[r2SCAN] Hf8Sn (I4/mmm), (100) surface, 9.5 Å film: work function = 3.56 eV